DFT results

1. AlNi, (110) film, about 10 Å thick, with Sn for the outermost Al: GGA-PBE work function 4.17 eV
2. ordered NiGe0.25Si0.75 (No. 25), As_Si defect (next to 6 Ni and 4 Si), 8.33% As: GGA-PBEsol density of states within about 0.4 eV of the Fermi level 0.351 states/eV per atom
3. Au (Fm-3m), (110) surface, 13.0 Å film: GGA-PBE density of states within about 0.2 eV of the Fermi level 0.291 states/eV per atom
4. WMoS2Se2 (No. 6): r²SCAN+D3(BJ) formation energy -0.85 eV per atom
5. CuPt-ordered Ga2PAs (R3m), neutral Ga vacancy (next to 1 As and 3 P), 28-atom cell: LDA (remark: doubtful) net spin moment of the cell 0.000 μB, largest spin moment on one atom 0.000 μB
6. CdZnSSe (R3m), Al substituting for Zn, 1 in 7: PBE+D3 (remark: doubtful: it includes the strain energy of another functional's geometry) substitution energy 0.34 eV
7. ordered Si0.5Sn0.25Ge0.25 (No. 123), (110) facet, 13.6 Å film: PET-OMAD-S (machine-learned potential) surface energy 0.42 J/m²
8. TaW6 (C2/m), (001) surface, 7.0 Å film: GGA-PBEsol mean distance to the nearest neighbour 2.618 Å, distance between the film's outermost nuclei 5.606 Å, shortest distance between two atoms 2.587 Å
9. BaCO3 (barium carbonate) (No. 62), (001) facet, 13.3 Å film: LDA theoretical band gap 3.68 eV
10. PdPb4 (Ccce): PET-MAD-S 1.6 (machine-learned potential) volume 28.0 Å³ per atom
11. Si3H, nanosheet, with Cl for the outermost H: GGA-PBEsol mean distance to the nearest neighbour 2.203 Å, height between the outermost atoms 11.20 Å, distance from a replaced site to the nearest atom of the rest of the film 2.062 Å
12. YCI, neutral Y_I defect in a sheet, 24-atom cell: GGA-PBEsol height between the outermost atoms 7.418 Å, mean outward shift of the defect site's first shell of neighbours 0.049 Å, largest shift of a host atom 0.252 Å
13. wurtzite aluminum arsenide (No. 186), Sn_Al defect, 1 in 24: GGA-PBEsol substitution energy 1.64 eV
14. HfZrSnSe6 (No. 156), neutral V_Sn defect, 36-atom cell: r²SCAN+D3(BJ) mean outward shift of the defect site's first shell of neighbours -0.081 Å, largest shift of a host atom 0.087 Å
15. PdNiGe (No. 129): GGA-PBE volume 14.0 Å³ per atom
16. HfZr2TiO8 (No. 42), S_O defect (4-fold site), 1 in 16: r²SCAN theoretical widest gap near the Fermi level 2.837 eV, theoretical gap between filled and empty levels 2.837 eV